## rearranged form of amorphous SiO2 with OH, one impact of a neutral 25 eV Ar atom, incident along the normal, on a line that passes 1.06 Å from O 2.2 Å below the top and 1.50 Å from Si 2.4 Å below the top, slab at 0 K, depths below the host's highest atom, negative above it
r²SCAN molecular dynamics results
remark: the total energy wasn't well conserved; one trajectory, not a mean; a learned potential made the glass
kinetic energy of the projectile (at 36 fs): 9.14 eV
kinetic energy of the projectile (at 46.5 fs): 7.31 eV
kinetic energy of the projectile (at 87 fs): 1.93 eV
kinetic energy of the projectile (at 147 fs): 2.69 eV
kinetic energy of the projectile (at 180 fs): 2.94 eV
kinetic energy of the projectile (at 229.5 fs): 2.92 eV

## Cl/W(110) with 7.1 Cl per nm² added to the bare surface, one impact of a neutral 25 eV Ar atom, incident along the normal, aimed at a point 0.1 Å from the highest atom, which is Cl, on a line that passes 0.08 Å from Cl 1.9 Å above the top and 1.30 Å from W 0.1 Å below the top, slab at 0 K, depths below the host's highest atom, negative above it
r²SCAN molecular dynamics results
remark: one trajectory, not a mean
kinetic energy of the projectile (at 1.2 fs): 25.01 eV
kinetic energy of the projectile (at 7.1 fs): 24.89 eV
kinetic energy of the projectile (at 13.1 fs): 23.73 eV
kinetic energy of the projectile (at 19.4 fs): 16.88 eV
kinetic energy of the projectile (at 24.2 fs): 7.39 eV
kinetic energy of the projectile (at 36 fs): 0.14 eV

## H-Si(100)(2×1) with one Si-H bond on each dimer atom, one impact of a neutral 50 eV Ar atom, impact at θi = 75°, aimed 1.61 Å off H lying 1.4 Å above the top and 0.75 Å off H lying 1.4 Å above the top, slab held at 0 K, depths counted downward from the highest host atom, negative above it
r²SCAN molecular dynamics results
remark: one trajectory, not a mean
kinetic energy of the projectile (at 25.9 fs): 50.02 eV
kinetic energy of the projectile (at 30.1 fs): 49.93 eV
kinetic energy of the projectile (at 64.7 fs): 40.85 eV
kinetic energy of the projectile (at 91.2 fs): 36.65 eV
kinetic energy of the projectile (at 96.9 fs): 35.39 eV
kinetic energy of the projectile (at 137.1 fs): 35.78 eV

## initially bare TiN(100), after adding 8.4 Cl per nm², one impact of a neutral 25 eV Ar atom, incident along the normal, on a line that passes 1.36 Å from Cl 2.2 Å above the top and 1.01 Å from N 0.3 Å below the top, slab at 0 K, depths below the host's highest atom, negative above it
r²SCAN molecular dynamics results
remark: one trajectory, not a mean
kinetic energy of the projectile (at 1.2 fs): 25.03 eV
kinetic energy of the projectile (at 7.1 fs): 24.95 eV
kinetic energy of the projectile (at 13 fs): 24.25 eV
kinetic energy of the projectile (at 19.2 fs): 21.24 eV
kinetic energy of the projectile (at 25.9 fs): 16.67 eV
kinetic energy of the projectile (at 33.3 fs): 15.36 eV

## rearranged form of amorphous Si3N4 with F and NH, one impact of a neutral 5 eV O atom, incident along the normal, aimed at a point 0.1 Å from the highest Si atom, on a line that passes 0.69 Å from F 0.6 Å above the top and 0.10 Å from Si 0.8 Å below the top, slab at 0 K, depths below the host's highest atom, negative above it
r²SCAN molecular dynamics results
remark: the total energy wasn't well conserved; one trajectory, not a mean; a learned potential made the glass
kinetic energy of the projectile (at 1.2 fs): 5.02 eV
kinetic energy of the projectile (at 9.3 fs): 4.96 eV
kinetic energy of the projectile (at 17.4 fs): 3.79 eV
kinetic energy of the projectile (at 29.9 fs): 1.72 eV
kinetic energy of the projectile (at 44.9 fs): 1.67 eV
kinetic energy of the projectile (at 56.9 fs): 2.88 eV

## bare Cu(111), one impact of a neutral 5 eV Cl atom, incident along the normal, on a line that passes 0.71 Å from Cu at the top and 1.90 Å from Cu at the top, slab at 0 K, depths below the host's highest atom, negative above it
r²SCAN molecular dynamics results
remark: the total energy wasn't well conserved; one trajectory, not a mean
kinetic energy of the projectile (at 1.3 fs): 6.74 eV
kinetic energy of the projectile (at 11.4 fs): 7.67 eV
kinetic energy of the projectile (at 21 fs): 8.07 eV
kinetic energy of the projectile (at 31.9 fs): 2.31 eV
kinetic energy of the projectile (at 34.1 fs): 1.69 eV
kinetic energy of the projectile (at 53.8 fs): 2.34 eV

## (2×1)-O phase on Mo(110), with half a monolayer of O in threefold hollow sites, one impact of a neutral 50 eV Ar atom, impact at θi = 75°, aimed 1.74 Å off O lying 1.1 Å above the top and 1.92 Å off O lying 1.1 Å above the top, slab held at 0 K, depths counted downward from the highest host atom, negative above it
r²SCAN molecular dynamics results
remark: one trajectory, not a mean
kinetic energy of the projectile (at 26 fs): 49.87 eV
kinetic energy of the projectile (at 30.2 fs): 49.80 eV
kinetic energy of the projectile (at 55.9 fs): 46.62 eV
kinetic energy of the projectile (at 75.1 fs): 38.71 eV
kinetic energy of the projectile (at 97 fs): 38.73 eV
kinetic energy of the projectile (at 125.5 fs): 38.75 eV

## two-dimensional WSe2 monolayer, one impact of a neutral 25 eV Ar atom, perpendicular impact aimed 1.12 Å off the topmost Se and 1.16 Å off W 1.7 Å under the top, slab held at 0 K, depths counted downward from the highest host atom, negative above it
r²SCAN molecular dynamics results
remark: one trajectory, not a mean
kinetic energy of the projectile (at 1.2 fs): 25.02 eV
kinetic energy of the projectile (at 7.1 fs): 24.93 eV
kinetic energy of the projectile (at 13 fs): 24.17 eV
kinetic energy of the projectile (at 19.2 fs): 20.52 eV
kinetic energy of the projectile (at 26.4 fs): 11.17 eV
kinetic energy of the projectile (at 39.6 fs): 3.23 eV